DFT results

Calculations on Ca3IrO6 in P2_1/c with r²SCAN yield a hole mass 14° off the ab-plane normal of 2.9 m_e, a b-axis hole mass mh,b of 3.9 m_e and a hole eff. mass (14° from a) of 5.7 m_e.

Calculations on C17H17NO2S in P2_1 with r2SCAN+rVV10 yield a hole effective mass along the a axis of 20 m_e and a b-axis hole mass mh,b of 43 m_e.

With r2SCAN+rVV10, we obtain for C11H18N2O3S2 in P-1 a hole effective mass at 13° from [110] of 14 m_e.

With r2SCAN+rVV10, we obtain for C7H7LaN2O8 in P-1 a hole effective mass at 12° from [111] of 17 m_e and a hole effective mass at 21° from [1−1−1] of 30 m_e.

Calculations on SrLaAuS3 in Cmcm with r²SCAN yield a hole effective mass along the a axis of 0.80 m_e, a mh* along c of 1.4 m_e and a b-axis hole mass mh,b of 2.6 m_e.

Calculations on BaPbP2O7 in Pnma with r²SCAN yield a hole effective mass along the a axis of 3.9 m_e and a b-axis hole mass mh,b of 4.1 m_e.

With r²SCAN, we obtain for K2Sb4O11 in C2/m a b-axis hole mass mh,b of 6.7 m_e, a hole mass 29° off the ab-plane normal of 11 m_e and a hole effective mass at 9° from [10−1] of 38 m_e.

Calculations on C2H10CrN2O4 in P2_12_12_1 with r2SCAN+U+rVV10 yield a mh* along c of 23 m_e and a hole effective mass along the a axis of 28 m_e.

Calculations on CuPtO2 in Pmna with r²SCAN yield a mh* along c of 1.6 m_e, a b-axis hole mass mh,b of 1.9 m_e and a hole effective mass along the a axis of 2.4 m_e.

Calculations on C15H12AgN3O3S in P-1 with r2SCAN+rVV10 yield a hole effective mass at 20° from [011] of 8.7 m_e, a hole effective mass mh* at 12° from the (100) normal of 20 m_e and an effective mass of holes at 15° to the b-axis of 33 m_e.

With r2SCAN+rVV10, we obtain for C2H7AgN6O in P21/c a hole effective mass at 12° from [101] of 0.93 m_e and a hole effective mass at 10° from [10−1] of 1.3 m_e.

With r2SCAN+rVV10, we obtain for Bi3InSe6 in P21/m a hole effective mass at 7° from [10−1] of 0.72 m_e, a hole effective mass at 17° from [101] of 0.96 m_e and a b-axis hole mass mh,b of 1.1 m_e.

Calculations on C14H19IN2 in P-1 with r2SCAN+rVV10 yield an effective mass of holes at 16° to the ac-plane normal of 15 m_e, a hole eff. mass (20° from a) of 25 m_e and an effective hole mass along a direction tilted 21° from the c axis of 34 m_e.

With r²SCAN, we obtain for BaAu2(SO4)4 in C2/m a b-axis hole mass mh,b of 3.0 m_e.

With r²SCAN, we obtain for CaB2C2 in I4/mcm an ab-plane hole mass of 0.45 m_e and a mh* along c of 0.85 m_e.

Calculations on RbUTaS6 in P312 with r2SCAN+rVV10 yield an ab-plane hole mass of 1.3 m_e and a mh* along c of 1.7 m_e.

With r²SCAN, we obtain for K3Li2NbF9 in P-3m1 an ab-plane hole mass of 18 m_e.

Calculations on Ca2CoWO6 in P2_1/c with r2SCAN+U yield a hole mass 10° off the ab-plane normal of 3.0 m_e, a b-axis hole mass mh,b of 6.6 m_e and a hole eff. mass (10° from a) of 14 m_e.

With r2SCAN+rVV10, we obtain for CsAg2Br3 in Cmcm a hole effective mass along the a axis of 1.6 m_e, a b-axis hole mass mh,b of 2.3 m_e and a mh* along c of 5.5 m_e.

Calculations on Cs4Zr6BBr17 in P-42_1m with r2SCAN+rVV10 yield an ab-plane hole mass of 4.0 m_e and a mh* along c of 15 m_e.

With r2SCAN+U, we obtain for RaMnF4 in Cmc2_1 a mh* along c of 25 m_e.

With r²SCAN, we obtain for PbGaO(BO3) in Pnma a mh* along c of 1.1 m_e, a b-axis hole mass mh,b of 4.0 m_e and a hole effective mass along the a axis of 4.4 m_e.

With r²SCAN, we obtain for Sr2FeN2 in C2/m a hole effective mass along the a axis of 1.0 m_e, a b-axis hole mass mh,b of 3.6 m_e and a hole effective mass perpendicular to the ab plane of 32 m_e.

With r2SCAN+rVV10, we obtain for BaSbTe3 in P2_12_12_1 a mh* along c of 0.40 m_e, a hole effective mass along the a axis of 0.63 m_e and a b-axis hole mass mh,b of 1.3 m_e.